Computed values

When the reaction [CO2]H* + RuO4 → [CO2]ORuO2(OH)* at a full inhibitor layer of HCOOH (bound by HCOOH + OH* → CHO2* + H2O; 4.1 per nm²) on amorphous SiO$_2$ film surface with an areal OH density of 4.1/nm² (1.45 nm² periodic slab model) is calculated with r²SCAN+rVV10 (remark: an unconfirmed saddle; one patch of a glass that a learned potential made; the slab has a lower form), the Bader charge of the reacting C atom at the transition state is 1.67 e and the Bader charge of the reacting H atom at the transition state is 0.34 e.
We ran HSE on a carbon vacancy paired with a boron atom occupying a carbon lattice site in 4H-SiC (ground-state configuration along the migration path) (remark: a rival form or path lies close; not checked against measurements) and found that its relaxation volume (charge +1, Fermi level at the valence band top) is 4.1 Å³ and its relaxation volume (charge +1, Fermi level at the conduction band bottom) is 4.4 Å³.
We ran r²SCAN on r²SCAN+rVV10 geometries on the reaction Zr-O + H2O → Zr-OH + H-O of one molecule with one Zr-O bond in non-crystalline ZrO$_2$ (single site chosen for a low-energy product: bond length 1.96 Å, Zr under attack with 6 O neighbors, departing O with 2 Zr neighbors and a bond angle of 146°) (remark: the same calculation in r2SCAN+rVV10 missed its lab check on reaction energies; a learned potential made the glass; other bonds change too; the search is unsure in glasses with a metal; the attacked bond doesn't fully break) and found that its reaction energy (from the free gas and the empty glass, negative if favourable) is -0.96 eV.
When the gas-phase dissociative electron attachment e⁻ + SiH3(SMe) → SiH3 + SMe⁻ is calculated with CCSD(T)//ωB97X-D3(BJ) (remark: not checked against measurements), the thermochemical threshold energy at 0 K is 1.75 eV.
We ran ωB97X-D3(BJ) on gaseous TaMe5⁻ (doublet, anion of: pentamethyltantalum) and found that its shortest Ta-C distance (center to ligand) is 2.196 Å, its longest Ta-C distance (center to ligand) is 2.262 Å, its smallest C-Ta-C angle is 81 degrees and its largest C-Ta-C angle is 150 degrees.
We ran r²SCAN on a freestanding 0.31-nm-thick (010)-oriented thin film of RhSi (space group Pnma, no. 62) (thickness 2 ML, temperature 300 K, current direction [100]) (remark: not checked against measurements; very sensitive to the Fermi level) and found that its ballistic conductance per width is 1.50 G₀/nm, its ballistic conductance per cross-sectional area is 0.376 ×10¹⁵ S/m², its ratio to the bulk's ballistic conductance per area is 3.21 and its ratio to the bulk's conductivity (at the same constant relaxation time) is 6.74.
When [Fe(NH$_2$OH)$_3$(H$_2$O)$_3$]³⁺(aq) (octahedral, sextet, ligand bound by 3 O on N, protonated at amine N ×3; ligand, in any protonation state: hydroxylamine) is calculated with B3LYP-D4/C-PCM with no outer waters, the O-H bond length of the most positive H is 0.973 Å, the zero-point energy is 542.8 kJ/mol and the coordination number of Fe is 6.
When the As + La system (two neutral atoms in free space) (lowest-energy electronic solution found, head-on encounter, energy as E$_{CM}$) is calculated with scalar-relativistic LDA (remark: not checked against measurements), the distance of closest approach (at 1000 eV) is 0.673 Å and the distance of closest approach (at 3000 eV) is 0.4754 Å.